We ran r2SCAN+rVV10 on atomic H on unsupported 1L MoS2 (adsorbate surface density 0.72 × 10¹⁸ m⁻²) and found that its shortest H_ads–S_surf bond distance is 1.39 angstrom.